DFT results

Crystal	Space group	System	Theory	Result
AgH2PO4	Fdd2	-	r²SCAN	calculated bandgap energy 3.36 eV
Ge4SSeTe2	C2/m	constrained to the Sn4SSeTe2 lattice	r²SCAN	avg. NN distance rNN 2.695 Å; avg. NN distance at the Ge site (6 neighbors) 3.101 Å
InAu2Sb	P4/mmm	-	r²SCAN	electronic DOS in a window of about ±0.2 eV centered on the Fermi energy 0.370 states/eV per atom; average Fermi velocity 11.14 10⁵ m/s
C8H6ClN	P-1	-	HSE06+D3	calculated smallest valence-to-conduction band gap at the same k-point 4.669 eV